orthorhombic Y₃Cu (space group Immm)
functional: r²SCAN
interband ε2 (3 eV): 9.8
interband ε2 (5 eV): 5.5

orthorhombic SrNi₆Sn₆ (space group Immm)
functional: r²SCAN
interband ε2 (3 eV): 17
interband ε2 (5 eV): 11

B2 LaMg (space group Pm3̄m)
functional: r²SCAN
interband ε2 (3 eV): 9.4
interband ε2 (5 eV): 4.1

Au2Zn3 (space group Fdd2)
functional: r²SCAN
interband ε2 (0.5 eV): 84
interband ε2 (0.75 eV): 94
interband ε2 (1 eV): 60
interband ε2 (1.25 eV): 47
interband ε2 (1.5 eV): 39
interband ε2 (2 eV): 28

tetragonal BaRhPdSi₂ (space group I4̄m2)
functional: r²SCAN
interband ε2 (0.5 eV): 39
interband ε2 (0.75 eV): 20
interband ε2 (1 eV): 15
interband ε2 (1.25 eV): 15
interband ε2 (1.5 eV): 20
interband ε2 (2 eV): 9.2

trigonal CuZnGaF₆ (space group P3̄1c)
functional: r²SCAN
interband ε2 (3 eV): 0.31
interband ε2 (5 eV): 0.24

monoclinic Sc₃Pd₂Al₄ (space group C2/m)
functional: r²SCAN
interband ε2 (0.5 eV): 53
interband ε2 (0.75 eV): 52
interband ε2 (1 eV): 47
interband ε2 (1.25 eV): 29
interband ε2 (1.5 eV): 24
interband ε2 (2 eV): 14

rhombohedral Y₃Pt₈Au (space group R3m)
functional: r²SCAN
interband ε2 (3 eV): 15
interband ε2 (5 eV): 6.7